First-principles data

crystal, space group, system, functional, remark, result
In2GaAs3, Cm, -, MACE-MPA-0 (machine-learned potential), -, Debye temperature derived from elastic moduli 238.4 K
LaAlO3, I4/mcm, +3% biaxial strain in the (001) plane, PBE, -, strain perpendicular to the (001) plane -2.108 %
TaNbCN, Pmm2, -, PBEsol, -, "near-Fermi-level density of states (DOS, window half-width ≈ 0.2 eV) 0.518 states/eV per atom; average band velocity magnitude at E_F 3.842 10⁵ m/s; G_Hill 195.7 GPa; Hill-averaged Young's modulus 487.8 GPa; Poisson's ratio (Hill) 0.246; v_L (polycrystal) 7.150 km s⁻¹"
Ba2ZrTiO6, P4/mmm, -1.6% axial strain in the [001] direction, PBE, -, cell parameter a 5.846 Å; c lattice constant 4.088 Å; density 6.059 g/cm³; mean nearest-neighbour distance 2.196 Å; shortest Ba nearest-neighbour distance 2.907 Å; maximum distance from Ba to its first-shell neighbors 2.923 Å
GeSi3C3Sn, P3m1, -, PBE, -, heat of formation 0.4 eV/atom
Zr2TaNbS4Se4, -, "sheet, -0.75% biaxial strain in its plane", PET-OMat-S (machine-learned potential), -, E(ε) − E(0) 1.188 meV atom⁻¹; average in-plane stress (tensile positive) -0.697 N/m
Cd2BiAsSe6, P31m, on the lattice of Cd2BiAsTe6, LDA, -, "near-Fermi-level density of states (DOS, window half-width ≈ 0.2 eV) 1.025 states/eV per atom"
Cd2SSe, P-4m2, -, PET-MAD-S 1.6 (machine-learned potential), -, mean atomic volume 27 Å3/atom
TaC, P63/mmc, from an initial WZ structure, PBEsol, -, "near-Fermi-level density of states (DOS, window half-width ≈ 0.2 eV) 0.436 states/eV per atom; energy relative to the rock-salt phase 225.2 meV atom⁻¹"
TlGeI3, P21/m, -, HSE06@PBE, -, "calculated direct gap E_g,dir 2.716 eV"
BaMnS3, P63/mmc, -, PET-OMat-S (machine-learned potential), -, lowest zone-center optical phonon frequency (negative if imaginary) 44.40 cm^-1
Zn2SnSiO6, R3, -, PBEsol, -, mean atomic volume 10 Å3/atom
Ag6AlSb, Pmm2, -, PET-OMAD-S (machine-learned potential), -, G_Hill 30.38 GPa; Hill-averaged Young's modulus 82.52 GPa
RbCeOSe, Pmm2, "+3.6% equibiaxial strain in (001), other strain components zero", PBEsol, -, net spin moment 0.2 Bohr magnetons per atom
Pb2SnTiO6, P4mm, -, mBJ, -, effective mass of electrons 0.52 m_0
GaAlSb2, Cm, -, PBE, -, heat of formation 0.0 eV/atom
Mo2SeS3, -, "sheet, +1.2% uniaxial strain along a shortest lattice vector", PBEsol, doubtful, CBM depth below vacuum 3.9 eV
Cd2SeTe, P3m1, -, Stillinger-Weber (force field), -, mean atomic volume 31 Å3/atom
Hf2Ti3N5, I4/mmm, +1.2% uniaxial strain along [001], PBE, -, cell parameter a 3.101 Å; c lattice constant 22.14 Å; density 8.902 g/cm³; mean nearest-neighbour distance 2.131 Å; shortest N nearest-neighbour distance 2.062 Å; maximum distance from N to its first-shell neighbors 2.379 Å
MoWO6, P4/mmm, +1% biaxial strain in the (001) plane, PET-OMat-S (machine-learned potential), without LO-TO splitting, highest phonon wavenumber at q = 0 (without LO–TO splitting) 910 cm^-1
HfSnSi2O8, P2, -, PBE, -, heat of formation -2.4 eV/atom
Ga2TeSe, P-6m2, -, r²SCAN+D3(BJ), -, orientationally averaged effective hole mass (harmonic average) 0.219 m_0
Ag2CuAl, P4/mmm, -, EAM (force field), -, second-order elastic constant C44 56.27 GPa; Poisson's ratio (Hill) 0.351; v_L (polycrystal) 4.687 km s⁻¹; polycrystalline transverse sound velocity 2.244 km s⁻¹; Debye temperature derived from elastic moduli 299.5 K
HgCdTe2, P-4m2, -, PET-OMat-S (machine-learned potential), -, mean atomic volume 37 Å3/atom